Calculated properties

a-InGaZnO4 (cooling rate 3 K/ps), O atom (neighbours Ga at 1.80 Å (which has 4 O), Zn at 1.94 Å (4 O), Zn at 1.99 Å (5 O); 3.3 Å from the defect) at an O vacancy (charge 0; the missing O was bonded to 2 In, 1 Ga and 1 Zn; nearest metals Ga at 1.5 Å, Zn at 1.8 Å, In at 2.0 Å, In at 2.5 Å and Zn at 3.3 Å), broadened by 1 eV, energy scale aligned to the experimental peak of ZnO by r2SCAN with a full core hole (remark: not checked against measurements; a learned potential made the glass) => O K-edge absorption intensity at the top of peak 1 of 3 (as a cross section) 0.95 Mb, σ_peak (O K-edge, 2nd of 3 peaks) 1.03 Mb, absolute height of the 3rd of 3 oxygen K-edge absorption peaks 0.39 Mb
In-Ga-Zn oxide (amorphous, 1:4:1 metal atomic ratio), O atom (neighbours Ga at 1.81 Å (which has 4 O), Ga at 1.92 Å (5 O), In at 2.15 Å (6 O)), undefected host, quenched structure no. 6, broadening width 1 eV, energies corrected to reproduce the experimental peak in ZnO by r2SCAN with half a core hole (remark: not checked against measurements; a learned potential made the glass) => O K-edge absorption intensity at the top of peak 1 of 4 (as a cross section) 1.19 Mb, σ_peak (O K-edge, 2nd of 4 peaks) 0.98 Mb, absolute height of the 3rd of 4 oxygen K-edge absorption peaks 0.73 Mb, σ_peak (O K-edge, peak 4 of 4) 0.68 Mb
amorphous Ga-Zn oxide (Ga:Zn = 1:1), O atom (neighbours Ga at 1.87 Å (which has 5 O), Zn at 1.93 Å (4 O), Zn at 2.00 Å (3 O); 3.2 Å from the defect) at an O vacancy (charge 0; the missing O was bonded to 1 Ga and 3 Zn; nearest metals Zn at 1.6 Å, Zn at 1.6 Å, Zn at 1.9 Å, Ga at 2.2 Å and Ga at 3.2 Å), 1 eV broadening, energy scale calibrated to ZnO's measured peak by r2SCAN with half a core hole (remark: not checked against measurements; a learned potential made the glass) => O K-edge absorption intensity at the top of peak 1 of 2 (as a cross section) 1.03 Mb, σ_peak (O K-edge, 2nd of 2 peaks) 0.59 Mb